Task: estimate the HSE06 result for a substitutional phosphorus impurity at the oxygen site in m-hafnium oxide (O site with Hf coordination number 3 and average bond distance 2.08 Å, supercell moment 1 μB for charge +6, 0 μB for charge +5, metastable atomic arrangement for charge +5) (remark: it has rearranged away from the named sites; one charge is never the lowest (negative U); an unsure charge correction; one vibration describes it poorly; the host also self-traps holes; such barriers missed their lab check, and real ones can be far lower).
Answer: classical barrier to hole trapping by the defect in charge state +5, from configuration-coordinate curves 0.15 eV and Marcus barrier for hole capture in charge state +5 0.07 eV

Q: What does HSE06 give for a substitutional mercury impurity at the aluminum site in wurtzite aluminum nitride in P6₃mc (overall spin moment 2 μB when the defect charge is +1, 1 μB when it is 0) (remark: from an extrapolated curve; such barriers missed their lab check, and real ones can be far lower)?
A: The classical barrier to hole trapping by the defect in charge state 0, from configuration-coordinate curves is 0.00 eV.